First-principles data

With r2SCAN+SOC, we obtain for TaVC₂ (space group P4/mmm) an enthalpy of formation of -0.62 eV atom⁻¹.
Calculations on tetragonal MgF₂ with PBEsol yield an enthalpy of formation of -3.54 eV atom⁻¹. In experiments on it, the formation enthalpy is -1123.4 kJ/mol (298 K).
With PBE, we obtain for HfZrTi2VN5 (space group Imm2) (remark: doubtful: it includes the strain energy of another functional's geometry) an enthalpy of formation of -1.77 eV atom⁻¹.
Calculations on a 2D form of BiSbSTe₂ (space group R3m) (number of layers: 1) with PBE+D3(BJ) yield an enthalpy of formation of -0.14 eV atom⁻¹.
With AM05, we obtain for HgZn₃Cd₈S₂Se₁₀ (space group P1) (remark: doubtful: it includes the strain energy of another functional's geometry) an enthalpy of formation of -0.56 eV atom⁻¹.
Calculations on PbHfSr₂O₆ (space group P4/mmm) with PBE (remark: doubtful: it includes the strain energy of another functional's geometry) yield an enthalpy of formation of -2.46 eV atom⁻¹.
Calculations on BiIn₂Ni₆Sb (space group Pmm2) with SevenNet-l3i5 (machine-learned potential) yield an enthalpy of formation of -0.04 eV atom⁻¹.
Calculations on a sheet of Bi2Sb2Se3Te3 (space group Pm) (1 layer) with PBE+rVV10L (remark: doubtful: it includes the strain energy of another functional's geometry) yield an enthalpy of formation of -0.18 eV atom⁻¹.
With PBE, we obtain for a 2D form of ordered MoSeTe₀.₅S₀.₅ an enthalpy of formation of -0.52 eV atom⁻¹.
With r²SCAN, we obtain for NbVC₂ (space group P6̄m2) (remark: doubtful) an enthalpy of formation of -0.20 eV atom⁻¹.
Calculations on Pb₃Ge₈Si₃ (space group Cm) with r²SCAN (remark: doubtful: it includes the strain energy of another functional's geometry) yield an enthalpy of formation of 0.19 eV atom⁻¹.
With LDA, we obtain for VBC (space group P-6m2) an enthalpy of formation of -0.21 eV atom⁻¹.
Calculations on a 2D form of ordered SnS₁.₂₅Se₀.₇₅ (space group Pm) (number of layers: 1) with LAK (remark: doubtful: it includes the strain energy of another functional's geometry) yield an enthalpy of formation of -0.41 eV atom⁻¹.
With SevenNet-0+D3(BJ) (machine-learned potential), we obtain for a 2D form of beta-InSe (space group P6₃/mmc) (number of layers: 1) an enthalpy of formation of -0.44 eV atom⁻¹.
With PBEsol, we obtain for TaIn₂SbO₈ (space group Cm) an enthalpy of formation of -1.88 eV atom⁻¹.
With PBE, we obtain for AlNaSi₂O₆ jadeite an enthalpy of formation of -2.73 eV atom⁻¹. When it is measured, the formation enthalpy is -3020 kJ/mol (jadeite, 298 K).
With PET-OMAD-S (machine-learned potential), we obtain for ZrHf₅ (space group P6̄m2) an enthalpy of formation of 0.01 eV atom⁻¹.
Calculations on SnPbSr₂O₆ (space group C2/m) with PBE+D3(BJ) yield an enthalpy of formation of -2.02 eV atom⁻¹.
With PBEsol, we obtain for a 2D form of Sc₂SeTeS an enthalpy of formation of -1.51 eV atom⁻¹.
Calculations on Bi₂SbAsSe₃Te₃ (space group Pm) with r2SCAN+D3(BJ) (remark: doubtful: it includes the strain energy of another functional's geometry) yield an enthalpy of formation of -0.24 eV atom⁻¹.
Calculations on a 2D form of Sn₂ZrSe₅S with r²SCAN yield an enthalpy of formation of -0.78 eV atom⁻¹.
With PBEsol, we obtain for NiCoZrSi₂ (space group I4̄m2) an enthalpy of formation of -0.87 eV atom⁻¹.
Calculations on V₂Nb₄C₃ (space group C2/m) with r²SCAN (remark: doubtful: it includes the strain energy of another functional's geometry) yield an enthalpy of formation of -0.55 eV atom⁻¹.
With PBEsol, we obtain for Li2SO (space group P63mc) an enthalpy of formation of -1.17 eV atom⁻¹.